Simulation summary

Within r2SCAN+rVV10, one W atom on free-standing monolayer 1H-MoS2 with Nb in place of one Mo (at its deepest site) (remark: a lower state that displaces an atom of the sheet isn't counted) is found to have a net spin moment of 1 μB.
the reaction TiI4* + AlCl2* → AlCl2I* + TiI3* on Al-terminated γ-TiAl(110) was studied in harmonic transition-state theory on r2SCAN+rVV10//rev-vdW-DF2 (remark: the same calculation in rev-vdW-DF2 missed its lab check on barriers; the energy of spin polarization is rev-vdW-DF2's; DFT didn't follow the whole path; the slab's lower magnetic state isn't used), where its log10 of the backward rate constant in s⁻¹ (300 °C, per site at unit coverages) equals -2.2.